Sn6C5Ge (space group P3m1), boron substitutional on carbon (B_C) (site 5 of 5), 1 in 15 / rVV10 / substitution energy -0.95 eV
AgNaBr2 (space group R-3m), I substituting for Br, 1 in 14 / SevenNet-l3i5+D3(BJ) (machine-learned potential) / substitution energy 0.40 eV